Relaxed structures from a DFT study of the ligand transfer F* + NbCl5 → Cl* + NbFCl4, which hands Cl to a top Li atom (originally bonded to 5 F) on LiF(100)

They can include metastable forms and reference structures, such as a clean host or a free molecule. Learned potentials proposed many of the starting structures, and made any amorphous part.

A slab (Cl5F75Li75Nb), relaxed in r2SCAN+rVV10 with the first 60 atoms held:
156
Lattice="11.5842 0 0 -5.4514 10.2214 0 0 0 27.5" pbc="T T F"
F 0 0 6
F 2.726 0.682 6
F 5.452 1.363 6
F 8.177 2.044 6
F -0.681 2.726 6
F 2.045 3.407 6
F 4.77 4.088 6
F 7.496 4.77 6
F -1.363 5.451 6
F 1.363 6.133 6
F 4.089 6.814 6
F 6.814 7.496 6
F -2.044 8.177 6
F 0.682 8.859 6
F 3.407 9.54 6
Li 7.155 0.34 6.057
Li 9.881 1.022 6.057
Li 1.022 1.703 6.057
Li 3.748 2.385 6.057
Li 6.473 3.066 6.057
Li 9.199 3.748 6.058
Li 0.341 4.429 6.057
Li 3.066 5.111 6.057
Li 5.792 5.792 6.057
Li -3.066 6.473 6.057
Li -0.341 7.155 6.058
Li 2.385 7.836 6.057
Li 5.111 8.518 6.057
Li -3.748 9.199 6.057
Li -1.022 9.881 6.058
Li 0 0 7.998
F 7.155 0.341 8.009
Li 2.725 0.681 7.998
F 9.881 1.022 8.008
Li 5.451 1.363 7.999
F 1.023 1.704 8.008
Li 8.177 2.044 7.998
F 3.748 2.385 8.009
Li -0.682 2.725 7.998
F 6.474 3.067 8.008
Li 2.044 3.407 7.998
F 9.2 3.748 8.008
Li 4.77 4.088 7.998
F 0.341 4.429 8.008
Li 7.495 4.77 7.998
F 3.067 5.111 8.009
Li -1.363 5.451 7.998
F 5.793 5.792 8.008
Li 1.363 6.133 7.998
F -3.066 6.474 8.008
Li 4.088 6.814 7.998
F -0.34 7.155 8.008
Li 6.814 7.495 7.998
F 2.385 7.837 8.009
Li -2.045 8.177 7.998
F 5.111 8.518 8.008
Li 0.681 8.858 7.998
F -3.747 9.199 8.008
Li 3.407 9.54 7.998
F -1.022 9.881 8.008
Li 7.159 0.341 9.998
F 2.728 0.68 9.987
Li 9.879 1.02 9.998
F 5.457 1.373 9.995
Li 1.026 1.701 9.993
F 8.176 2.055 9.999
Li 3.746 2.388 9.998
F -0.687 2.729 9.997
Li 6.468 3.056 9.989
F 2.046 3.408 9.989
Li 9.212 3.74 9.989
F 4.781 4.092 10
Li 0.342 4.432 9.998
F 7.496 4.77 9.974
Li 3.066 5.108 9.998
F -1.373 5.448 9.999
Li 5.78 5.799 9.989
F 1.362 6.132 9.99
Li -3.059 6.483 9.988
F 4.095 6.811 9.997
Li -0.339 7.152 9.998
F 6.816 7.484 10
Li 2.382 7.838 9.994
F -2.05 8.168 9.995
Li 5.112 8.52 9.998
F 0.679 8.86 9.987
Li -3.751 9.199 9.998
F 3.407 9.542 9.99
Li -1.022 9.88 9.992
F -5.451 10.22 9.99
Li 7.496 4.77 11.847
F 7.155 0.347 11.972
Li 2.729 0.679 11.987
F 9.882 1.025 11.974
Li 5.449 1.358 11.983
F 1.031 1.698 11.964
Li 8.177 2.053 12.015
F 3.753 2.388 11.972
Li -0.671 2.719 11.987
F 6.496 3.103 12.025
Li 2.049 3.407 11.989
F 9.165 3.768 12.025
Li 4.779 4.092 12.014
F 0.339 4.427 11.974
F 3.068 5.113 11.974
Li -1.371 5.448 12.014
F 5.826 5.771 12.024
Li 1.359 6.132 11.989
F -3.088 6.437 12.024
Li 4.078 6.821 11.986
F -0.346 7.152 11.972
Li 6.816 7.487 12.01
F 2.376 7.842 11.964
Li -2.041 8.182 11.985
F 5.11 8.515 11.973
Li 0.679 8.86 11.987
F -3.748 9.193 11.972
Li 3.405 9.544 11.989
F -1.022 9.88 11.956
Li -5.449 10.218 11.99
Li 7.159 0.325 13.942
Li 9.887 1.007 13.943
F 5.429 1.326 13.944
Li 1.033 1.697 13.93
Li 3.732 2.382 13.942
F -0.639 2.7 13.946
Li 0.357 4.431 13.943
Li 3.051 5.109 13.942
F 4.046 6.84 13.946
Li -0.325 7.158 13.942
Li 2.375 7.843 13.93
F -2.022 8.214 13.945
Li 5.105 8.532 13.942
Li -3.753 9.214 13.942
Li -1.022 9.881 13.924
F 2.719 0.686 13.975
F 8.175 2.062 13.968
Li 6.398 2.941 14.035
F 2.054 3.411 13.978
Li 9.328 3.671 14.037
F 4.786 4.094 13.968
F -1.379 5.445 13.968
Li 5.664 5.869 14.035
F 1.353 6.129 13.978
Li -2.992 6.599 14.034
F 6.817 7.478 13.968
F 0.688 8.854 13.975
F 3.406 9.55 13.978
F 6.134 10.211 13.978
F 7.496 4.77 14.748
Cl 6.289 2.761 16.658
Cl 9.506 3.565 16.659
Cl 5.486 5.976 16.659
Cl -2.883 6.779 16.659
Nb 7.495 4.77 16.844
Cl 7.495 4.77 19.115

A slab (ClF74Li75), relaxed in r2SCAN+rVV10 with the first 60 atoms held:
150
Lattice="11.5842 0 0 -5.4514 10.2214 0 0 0 27.5" pbc="T T F"
F 0 0 6
F 2.726 0.682 6
F 5.452 1.363 6
F 8.177 2.044 6
F -0.681 2.726 6
F 2.045 3.407 6
F 4.77 4.088 6
F 7.496 4.77 6
F -1.363 5.451 6
F 1.363 6.133 6
F 4.089 6.814 6
F 6.814 7.496 6
F -2.044 8.177 6
F 0.682 8.859 6
F 3.407 9.54 6
Li 7.155 0.34 6.057
Li 9.881 1.022 6.057
Li 1.022 1.703 6.057
Li 3.748 2.385 6.057
Li 6.473 3.066 6.057
Li 9.199 3.748 6.058
Li 0.341 4.429 6.057
Li 3.066 5.111 6.057
Li 5.792 5.792 6.057
Li -3.066 6.473 6.057
Li -0.341 7.155 6.058
Li 2.385 7.836 6.057
Li 5.111 8.518 6.057
Li -3.748 9.199 6.057
Li -1.022 9.881 6.058
Li 0 0 7.998
F 7.155 0.341 8.009
Li 2.725 0.681 7.998
F 9.881 1.022 8.008
Li 5.451 1.363 7.999
F 1.023 1.704 8.008
Li 8.177 2.044 7.998
F 3.748 2.385 8.009
Li -0.682 2.725 7.998
F 6.474 3.067 8.008
Li 2.044 3.407 7.998
F 9.2 3.748 8.008
Li 4.77 4.088 7.998
F 0.341 4.429 8.008
Li 7.495 4.77 7.998
F 3.067 5.111 8.009
Li -1.363 5.451 7.998
F 5.793 5.792 8.008
Li 1.363 6.133 7.998
F -3.066 6.474 8.008
Li 4.088 6.814 7.998
F -0.34 7.155 8.008
Li 6.814 7.495 7.998
F 2.385 7.837 8.009
Li -2.045 8.177 7.998
F 5.111 8.518 8.008
Li 0.681 8.858 7.998
F -3.747 9.199 8.008
Li 3.407 9.54 7.998
F -1.022 9.881 8.008
Li 7.153 0.34 9.994
F 2.73 0.688 9.997
Li 9.882 1.021 9.99
F 5.448 1.373 10.002
Li 1.022 1.705 9.995
F 8.17 2.049 9.995
Li 3.743 2.378 9.997
F -0.679 2.726 9.987
Li 6.481 3.062 9.995
F 2.055 3.409 10
Li 9.199 3.75 9.994
F 4.77 4.089 9.993
Li 0.342 4.427 9.995
F 7.486 4.768 10.001
Li 3.06 5.115 9.996
F -1.364 5.451 9.987
Li 5.797 5.8 9.996
F 1.371 6.128 9.996
Li -3.066 6.472 9.995
F 4.092 6.804 10.002
Li -0.342 7.156 9.99
F 6.811 7.489 9.997
Li 2.387 7.837 9.994
F -2.047 8.178 9.986
Li 5.11 8.518 9.995
F 0.68 8.86 9.986
Li -3.748 9.199 9.993
F 3.408 9.539 9.986
Li -1.021 9.881 9.995
F -5.449 10.22 9.987
Li 4.771 4.089 11.9
Li 0 0.001 11.982
F 7.159 0.341 11.964
Li 2.722 0.675 11.991
F 9.881 1.022 11.964
Li 5.45 1.362 12.016
F 1.022 1.697 11.968
Li 8.181 2.042 11.987
F 3.761 2.408 12.031
Li -0.682 2.724 11.979
F 6.448 3.082 12.029
Li 2.045 3.406 12.017
F 9.201 3.744 11.965
F 0.34 4.433 11.965
Li 7.496 4.771 12.016
F 3.092 5.096 12.03
Li -1.361 5.452 11.979
F 5.779 5.77 12.031
Li 1.359 6.135 11.987
F -3.065 6.48 11.968
Li 4.09 6.816 12.016
F -0.341 7.154 11.964
Li 6.818 7.502 11.991
F 2.381 7.837 11.965
Li -2.044 8.177 11.983
F 5.117 8.522 11.968
Li 0.68 8.856 11.979
F -3.748 9.199 11.971
Li 3.408 9.542 11.98
F -1.028 9.876 11.968
Li 7.152 0.316 13.923
Li 9.877 1.025 13.925
Li 0.987 1.704 13.927
Li 9.22 3.761 13.924
Li 0.323 4.415 13.924
Li -3.031 6.475 13.926
Li -0.337 7.15 13.925
Li 2.386 7.862 13.923
Li 5.094 8.55 13.926
Li -3.749 9.199 13.934
Li -1.006 9.848 13.927
F 11.572 0.008 13.978
F 2.706 0.648 13.991
F 5.465 1.293 13.959
F 8.199 2.03 13.984
Li 3.671 2.261 14.022
F -0.699 2.724 13.972
Li 6.592 2.995 14.02
F 1.979 3.387 13.959
F 7.562 4.79 13.959
Li 2.95 5.186 14.019
F -1.344 5.453 13.972
Li 5.87 5.916 14.024
F 1.341 6.148 13.985
F 4.074 6.884 13.959
F 6.835 7.529 13.991
F -2.033 8.169 13.978
F 0.688 8.841 13.972
F 3.4 9.558 13.971
Cl 4.771 4.089 15.063
